Calculated properties

## ScPt2Be3 (space group P6/mmm)
LDA results
repulsive spin-fluctuation interaction strength μ_s: 0.15

## hexagonal Ti6HfSc2 (space group P6/mmm, #191)
LDA results
repulsive spin-fluctuation interaction strength μ_s: 0.54

## rock salt scandium monoselenide
LDA results
repulsive spin-fluctuation interaction strength μ_s: 0.14